First-principles data

- tetragonal GeO4Ti (I-4m2), +2% isotropic strain within the (001) plane: DFT-PBEsol (remark: doubtful: two programs disagree under PBEsol) average lattice thermal conductivity at 300 K 16.77 W/(m K), κL perpendicular to c at 300 K 17.87 W/(m K), κL,c(300 K) 14.58 W/(m K), average κL at 300 K (isotopically pure) 17.00 W/(m K)
- AgCuAl2Te4 (I-4): PET-MAD-S 1.6 (machine-learned potential) average lattice thermal conductivity at 300 K 4.194 W/(m K), κL perpendicular to c at 300 K 4.348 W/(m K), κL,c(300 K) 3.887 W/(m K), average κL at 300 K (isotopically pure) 4.240 W/(m K)
- rhombohedral Rb4Sb2Zn (R-3m): DFT (r2SCAN) average lattice thermal conductivity at 300 K 0.697 W/(m K), κL perpendicular to c at 300 K 0.762 W/(m K), κL,c(300 K) 0.568 W/(m K), average κL at 300 K (isotopically pure) 0.699 W/(m K)
- monoclinic ordered Sn0.2Si0.8 (C2/m): PET-OMat-S (machine-learned potential) average lattice thermal conductivity at 300 K 33.63 W/(m K), average κL at 300 K (isotopically pure) 36.23 W/(m K)
- zinc-blende InSb (F-43m): DFT (r2SCAN) average lattice thermal conductivity at 300 K 15.63 W/(m K), average κL at 300 K (isotopically pure) 15.74 W/(m K) [expt.: thermal conductivity = 18 W/(m K) (zincblende, 298 K)]
- orthorhombic B2C2Mg (Pnnm), at p = 20 GPa: PET-MAD-S 1.6 (machine-learned potential) average lattice thermal conductivity at 300 K 69.89 W/(m K), average κL at 300 K (isotopically pure) 80.07 W/(m K)
- LiMgAlO3 (Imm2): PET-OMat-S (machine-learned potential) average lattice thermal conductivity at 300 K 17.67 W/(m K), average κL at 300 K (isotopically pure) 17.97 W/(m K)
- tetragonal LaVO4 (I41/amd): PET-OMat-S (machine-learned potential) average lattice thermal conductivity at 300 K 6.328 W/(m K), κL perpendicular to c at 300 K 5.232 W/(m K), κL,c(300 K) 8.521 W/(m K), average κL at 300 K (isotopically pure) 6.337 W/(m K)